Computed values

Compound, Space group, System, Method, Remark, Result
scandium indium telluride ScInTe2, P6_3/mmc, -, LDA, without LO-TO splitting, highest-frequency Γ mode without LO–TO splitting 256 1/cm
Ba2Sr2CaO5, Cm, -, r2SCAN, -, highest Γ-point phonon frequency of the simulation cell 365.3 1/cm
Sr4GeTeI2, P2/m, "+3% uniaxial strain along [100], other dimensions held", PBEsol, -, lowest q = 0 optical phonon frequency ν_opt (minus sign if imaginary) 23.42 1/cm
TlMgScI2Br4, C2, -, PET-OMAD-S+D3(BJ) (machine-learned potential), -, E_form -1.56 eV atom⁻¹
Mg2Cd3S5, Imm2, +2% biaxial strain in the (100) plane, r2SCAN, without LO-TO splitting, highest-frequency Γ mode without LO–TO splitting 341 1/cm
In3Ga4P6As, R3m, -3% biaxial strain in the (0001) plane, MACE-MPA-0+D3(BJ) (machine-learned potential), without LO-TO splitting, highest-frequency Γ mode without LO–TO splitting 380 1/cm
intermetallic W2Al, P-3m1, -, HSE06, -, computed VBM–CBM gap 0.00 eV
BaGe2Te3, P-3m1, -, rVV10+SOC, -, E_form -0.58 eV atom⁻¹